compound; space group; method; hole mass (harmonic mean over directions) [m_e]; shear modulus (Hill average) [GPa]; Young's modulus (Hill average) [GPa]; elastic constant C11 [GPa]; elastic constant C12 [GPa]
trigonal SrMgSbH; P3m1, No. 156; GGA-PBEsol; 0.333; 21.60; 53.59; 90.61; 40.75